Simulation summary

Formula	System	Functional	Remark	Δz above the uppermost heavy atom of the adsorbate-free surface [Å]
clean (-111)-oriented monoclinic HfO2 surface	F atom (bonded to Mo; F-Mo 1.82 Å; one of 2 alike) of intact adsorbed MoF6, coverage 0.76 per nm²	r2SCAN+rVV10	at best metastable, as a reacted form is lower	1.9
amorphous Al2O3 surface at a coverage of 7.2 OH per nm²	Cl atom (in Cl3Hf; bonded to Hf; Cl-Hf 2.36 Å) of the adsorbed product of the step O-H* + HfCl4 → O-HfCl3* + HCl, coverage 0.90 per nm²	r2SCAN+rVV10	one small patch, and a learned potential made the glass; the surface is metastable, as it has a lower form; the product may have lower forms	2.3
bare non-crystalline InGaZnO4	N atom (in C8H24N4Ta; bonded to 2 C and Ta; N-C 1.45 Å, N-Ta 2.05 Å) of the adsorbed product of the step Ta(NMe2)5 → Ta(NMe2)4* + NMe2*, coverage 0.86 per nm²	r2SCAN+rVV10	one small patch, and a learned potential made the glass; the product may have lower forms	2.9
α-cristobalite SiO2(101) with 4.9 single silanols per nm²	Cl atom (bonded to Nb; Cl-Nb 2.26 Å) of intact adsorbed NbCl5, coverage 0.61 per nm²	r2SCAN+rVV10	-	4.1
adsorbate-free Ru(0001)	C atom (bonded to 2 F and C, and to Ru of the surface; C-F 1.35 to 1.36 Å, C-C 1.44 Å, C-surface Ru 2.07 Å) of intact adsorbed hexafluorobutadiene, coverage 0.99 per nm²	r2SCAN+rVV10	-	2.2
clean CoSi2(111) surface with Si–Co–Si trilayer termination	C atom (in C8H21N2Si; bonded to N and 3 C; C-N 1.48 Å, C-C 1.52 to 1.53 Å) of reacted SiH2(NHtBu)2 (split into C8H21N2Si (on Co and Si) and H (on Co and Si)), coverage 0.91 per nm²	r2SCAN+rVV10	other products may be lower	4.0
bare Mo(110)	N atom (in C8H24N4Ta; bonded to 2 C and Ta, and to Mo of the surface; N-C 1.46 to 1.47 Å, N-Ta 2.15 Å, N-surface Mo 2.27 Å) of reacted Ta(NMe2)5 (split into C8H24N4Ta (on Mo) and C2H6N (on Mo)), coverage 0.89 per nm²	r2SCAN+rVV10	other products may be lower	2.4
bare (001) surface of C54-TiSi2	F atom (bonded to C; F-C 1.30 Å) of intact adsorbed hexafluorobutadiene, coverage 0.64 per nm²	r2SCAN+rVV10	the thin slab distorts; the surface is metastable, as it has a lower form; at best metastable, as a reacted form is lower	4.4
TiN(111) slab capped by a complete O plane in place of the next N plane, with one O–H bond per three capping O atoms	Cl atom (bonded to Mo, and to Ti of the surface; Cl-Mo 2.61 Å, Cl-surface Ti 2.39 Å) of intact adsorbed MoOCl4, coverage 1.08 per nm²	r2SCAN+rVV10	an idealized termination; a bond of the surface opens	2.7
bare NiSi(010), in the setting Pnma, whose b is the shortest axis	F atom (in C4F6, which has no bond to the surface; bonded to C; F-C 1.34 Å; one of 4 alike) of reacted octafluorocyclobutane (split into C4F6 (with no bond to the surface) and 2 × F (on Si)), coverage 0.89 per nm²	r2SCAN+rVV10	the thin slab distorts; the surface is metastable, as it has a lower form; other products may be lower	4.7
NiAl(110) (clean surface)	O atom (bonded to C and Si, and to Al of the surface; O-C 1.44 Å, O-Si 1.95 Å, O-surface Al 1.85 Å; one of 2 alike) of intact adsorbed Si(OEt)4, coverage 1.08 per nm²	r2SCAN+rVV10	partly dissociated, with a bond stretched by over 18%	1.9
Ir(111)-(2×2)-O (θ = 1/4, fcc sites)	Cl atom (in Cl4Ta; bonded to Ta, and to Ir of the surface; Cl-Ta 2.79 Å, Cl-surface Ir 2.37 Å) of reacted TaCl5 (split into Cl4Ta (on Ir and O) and Cl (on Ir)), coverage 0.98 per nm²	r2SCAN+rVV10	other products may be lower	1.1
RuAl(110) (clean surface)	W atom (in Cl4W; bonded to 4 Cl, and to 2 Ru and 2 Al of the surface) of reacted WCl6 (split into Cl4W (on Al and Ru) and 2 × Cl (on Al and Ru)), coverage 1.00 per nm²	r2SCAN+rVV10	other products may be lower	2.2
adsorbate-free β-Ga2O3(010)	C atom (in C5HF6O2; bonded to 3 F and C; C-F 1.31 to 1.42 Å, C-C 1.57 Å) of reacted hexafluoroacetylacetone (enol) (split into C5HF6O2 (on Ga and O) and H (on O)), coverage 0.73 per nm²	r2SCAN+rVV10	the surface is metastable, as it has a lower form; other products may be lower	2.7
bare Pt(111)	O atom (in C9H9O3Ru; bonded to C; O-C 1.17 Å; one of 2 alike) of the adsorbed product of the step Ru(dmbd)(CO)3 → C9H9O3Ru* + H* (Ru(dmbd)(CO)3 dissociates at a C-H bond of one of the diene's methyls; dmbd = 2,3-dimethylbutadiene), coverage 0.94 per nm²	r2SCAN+rVV10	the program warned about the relaxation's electronic state; the product may have lower forms	2.7
amorphous Si3N4 bearing 4.3 NH2 groups and 4.3 NH groups per square nanometer	Cl atom (bonded to Si; Cl-Si 2.20 Å; one of 2 alike) of intact adsorbed Si2Cl6, coverage 0.86 per nm²	r2SCAN+rVV10	one small patch, and a learned potential made the glass; the surface is metastable, as it has a lower form	1.8